Simulation summary

Calculations on Mg4Nb2O9 in P-3c1 (gap: HSE06, wavelength: 589, thickness: 500) with an independent-particle absorption spectrum (r²SCAN, shifted to HSE06's gap) yield a calculated optical absorption edge minus bandgap of 0.04 eV, a 589 nm refractive index of 2.00 and a birefringence Δn at 589 nm of 0.073.
Calculations on Cs2BaTiSe5 in P21 (gap: HSE06, wavelength: 589, thickness: 500) with an independent-particle absorption spectrum (r²SCAN, shifted to HSE06's gap) yield a calculated optical absorption edge minus bandgap of 0.33 eV, a 589 nm refractive index of 2.55 and a birefringence Δn at 589 nm of 0.207.
Calculations on Cs5GeO3N2H3 in P1, triclinic (gap: HSE06, wavelength: 589, thickness: 500) with an independent-particle absorption spectrum (r²SCAN, shifted to HSE06's gap) yield a calculated optical absorption edge minus bandgap of 0.75 eV, a 589 nm refractive index of 1.82 and a birefringence Δn at 589 nm of 0.048.
Calculations on Ba2GeTe2Se2 in P2_1/m, monoclinic (gap: G0W0, wavelength: 480, thickness: 500) with an independent-particle absorption spectrum (r²SCAN, shifted to G0W0's gap) yield a calculated optical absorption edge minus bandgap of 0.46 eV, a 480 nm refractive index of 2.85 and a birefringence Δn at 480 nm of 0.447.
With an independent-particle absorption spectrum (r²SCAN+rVV10, shifted to HSE06's gap), we obtain for Mg2HfSe4 in Cmmm (gap: HSE06, wavelength: 589, thickness: 500) a calculated optical absorption edge minus bandgap of 0.04 eV, a 589 nm refractive index of 3.08 and a birefringence Δn at 589 nm of 0.726.
Calculations on Tl2Ge2S5 in C2/c (gap: HSE06, wavelength: 589, thickness: 500) with an independent-particle absorption spectrum (r²SCAN, shifted to HSE06's gap) yield a calculated optical absorption edge minus bandgap of 0.20 eV, a 589 nm refractive index of 2.56 and a birefringence Δn at 589 nm of 0.007.
Calculations on FeBiSr2O6 in P2_1/c, monoclinic (gap: HSE06, wavelength: 589, thickness: 500) with an independent-particle absorption spectrum (r²SCAN+U, shifted to HSE06's gap) yield a calculated optical absorption edge minus bandgap of 0.52 eV, a 589 nm refractive index of 2.52 and a birefringence Δn at 589 nm of 0.112.
With an independent-particle absorption spectrum (r²SCAN+rVV10, shifted to HSE06's gap), we obtain for InVO4 in Cmcm (gap: HSE06, wavelength: 589, thickness: 500) a calculated optical absorption edge minus bandgap of 0.27 eV, a 589 nm refractive index of 2.06 and a birefringence Δn at 589 nm of 0.093.
With an independent-particle absorption spectrum (r²SCAN, shifted to HSE06's gap), we obtain for Ag2CdO4 in I41/a (gap: HSE06, wavelength: 589, thickness: 500) a calculated optical absorption edge minus bandgap of 0.03 eV, a 589 nm refractive index of 3.22 and a birefringence Δn at 589 nm of 0.395.
With an independent-particle absorption spectrum (r²SCAN, shifted to HSE06's gap), we obtain for Be5Zn7Si6O24 in P1, triclinic (gap: HSE06, wavelength: 266, thickness: 500) a calculated optical absorption edge minus bandgap of 0.29 eV, a 266 nm refractive index of 1.74 and a birefringence Δn at 266 nm of 0.020.
With an independent-particle absorption spectrum (r²SCAN, shifted to HSE06's gap), we obtain for AlScZnMgS5 in P3m1, trigonal (gap: HSE06, wavelength: 589, thickness: 500) a calculated optical absorption edge minus bandgap of 1.25 eV, a 589 nm refractive index of 2.50 and a birefringence Δn at 589 nm of 0.037.